A (10-11) slab of Hg4TeSe3 [R3m, #160] was studied in r²SCAN+rVV10, where its surface energy γ equals 0.31 J/m². Within r²SCAN, a (001) slab of Fe2NiB [Pnma, #62] is found to have a surface energy γ of 2.45 J/m². Within r²SCAN, a (112) slab of Ca2AgGa7 [P-4m2, #115] is found to have a surface energy γ of 0.79 J/m². A (211) slab of Zn2SnS4 [I-4, #82] was studied in r²SCAN, where its surface energy γ equals 0.60 J/m².